First-principles data

* Sr4As2BrI (R-3m): HSE computed E<sub>g</sub>^dir 2.247 eV
* tetragonal Al<sub>6</sub>P<sub>5</sub>As (P-4m2): PET-MAD-S 1.6 (machine-learned potential) lowest optical-branch frequency at the BZ center (negative for an imaginary mode) 81.23 cm-1, isotropic average of the lattice thermal conductivity tensor at 300 K 56.30 W/(m K), κ<sub>L</sub> (⊥ c, 300 K) 66.00 W/(m K), c-axis κ<sub>lat</sub> at 300 K 36.90 W/(m K), average lattice thermal conductivity of the isotopically pure crystal at 300 K 56.30 W/(m K)
* monoclinic NbVB<sub>8</sub> (C2/m), 3 GPa: GGA-PBEsol (remark: without LO-TO splitting) ω<sub>max</sub>(Γ) 903 cm-1
* rhombohedral Cd<sub>2</sub>Mg<sub>3</sub>STe<sub>4</sub> (R3m): r²SCAN lowest optical-branch frequency at the BZ center (negative for an imaginary mode) 23.87 cm-1
* Sr2Au3Pb (R-3m): PET-OMat-S (machine-learned potential) elastic tensor component C<sub>44</sub> 13.43 GPa, Poisson's ratio (Voigt–Reuss–Hill average) 0.401, longitudinal wave speed c<sub>L</sub> in a polycrystal 2.488 km/s, polycrystalline transverse sound velocity 1.010 km/s, θ<sub>D</sub> from elastic constants 115.1 K
* tetragonal CdSn<sub>3</sub>Se<sub>4</sub> (P4/mmm), sheared by +3% between the [100] and [001] axes: r²SCAN electronic DOS in a window of about ±0.2 eV centered on the Fermi energy 0.075 states/eV per atom, total energy per atom referenced to zero strain 1.312 meV atom⁻¹, τ 0.533 GPa
* orthorhombic Sc<sub>2</sub>Se<sub>2</sub>Te (Immm): GGA-PBEsol hole effective mass (harmonic mean over directions) 0.212 m_0, shear modulus (VRH average) 30.00 GPa, polycrystalline Young's modulus (Hill) 73.73 GPa, Poisson's ratio (Voigt–Reuss–Hill average) 0.229, longitudinal wave speed c<sub>L</sub> in a polycrystal 4.202 km/s
* Sc2GaP (Cmcm), +1% biaxial strain in the (001) plane, other dimensions held: GGA-PBEsol computed band gap E<sub>g</sub> 0.0 eV